DFT results

crystal & symmetry & functional & result \\
\hline
Y$_4$CoZn & #15 & r2SCAN & nearest neighbours (Y–Co) 2.72 Å; nearest neighbours (Y–Zn) 3.04 Å \\
Ca$_2$YMgTe$_4$ & #10 & r2SCAN+rVV10 & nearest neighbours (Mg–Te) 3.00 Å; nearest neighbours (Y–Te) 3.08 Å; nearest neighbours (Ca–Te) 3.11 Å \\
HfMnZn17 & R3m & r2SCAN & nearest neighbours (Zn–Zn) 2.45 Å; nearest neighbours (Mn–Zn) 2.80 Å; nearest neighbours (Hf–Zn) 3.01 Å \\
HgCdGeSe$_4$ & #82 & r2SCAN+rVV10 & nearest neighbours (Ge–Se) 2.37 Å; nearest neighbours (Cd–Se) 2.65 Å; nearest neighbours (Hg–Se) 2.69 Å \\
C$_{19}$H$_{14}$O$_2$ & #2 & r2SCAN+rVV10 & nearest neighbours (H–O) 0.97 Å; nearest neighbours (C–H) 1.08 Å; nearest neighbours (C–O) 1.37 Å; nearest neighbours (C–C) 1.38 Å \\
NaBaTaS$_4$ & #14 & r2SCAN+rVV10 & nearest neighbours (Ta–S) 2.26 Å; nearest neighbours (Na–S) 2.87 Å; nearest neighbours (Ba–S) 3.14 Å \\
Cs$_3$BiBr$_6$ & #84 & r2SCAN+rVV10 & nearest neighbours (Bi–Br) 2.85 Å; nearest neighbours (Cs–Br) 3.56 Å \\
BaCaPd & #11 & r2SCAN & nearest neighbours (Ca–Pd) 2.97 Å; nearest neighbours (Ba–Pd) 3.09 Å \\
Fr$_2$CuAsBr$_6$ & #225 & r2SCAN+rVV10 & nearest neighbours (Cu–Br) 2.64 Å; nearest neighbours (As–Br) 2.69 Å; nearest neighbours (Fr–Br) 3.77 Å \\
Pr$_3$Si$_2$S$_8$I & #15 & r2SCAN & nearest neighbours (Si–S) 2.11 Å; nearest neighbours (Pr–S) 2.92 Å; nearest neighbours (Pr–I) 3.29 Å \\
ScFe$_2$Si$_2$ & #139 & r2SCAN & nearest neighbours (Si–Si) 2.30 Å; nearest neighbours (Fe–Si) 2.36 Å; nearest neighbours (Sc–Si) 2.86 Å \\
CsPbNbS$_4$ & #11 & r2SCAN+rVV10 & nearest neighbours (Nb–S) 2.27 Å; nearest neighbours (Pb–S) 2.92 Å; nearest neighbours (Cs–S) 3.46 Å \\